Computed values

We ran hybrid DFT (HSE06) on a nitrogen–manganese defect pair (N(i)–Mn(Ga)) in gallium nitride (0 charge state, S = 5/2, symmetry close to C1) (remark: a state with opposed spins is lower; not HSE06's ground state) and found that its net spin magnetization summed over all Ga sites is 0.14 electrons, its net spin magnetization summed over all Mn sites is 3.90 electrons and its net spin magnetization summed over all N sites is 0.96 electrons.

We ran DD-PBE0 on HSE06 geometries on Tc on Ga's site in zinc-blende GaP [F-43m] (charge -1, spin 1/2, about C3v symmetry) and found that its net spin magnetization summed over all Ga sites is 0.21 electrons, its net spin magnetization summed over all P sites is 0.29 electrons and its net spin magnetization summed over all Tc sites is 0.50 electrons.

We ran hybrid DFT (HSE06) on a titanium–germanium defect pair (Ti(Ga)–Ge(Ga)) in beta-gallium oxide (S = 1/2 center of charge +1 and roughly C1 symmetry, on one Ga site coordinated by 4 O at 1.84 Å on average and another by 6 O at 2.00 Å on average) and found that its net spin magnetization summed over all Ga sites is 0.02 electrons, its net spin magnetization summed over all Ge sites is 0.00 electrons, its net spin magnetization summed over all O sites is 0.08 electrons and its net spin magnetization summed over all Ti sites is 0.90 electrons.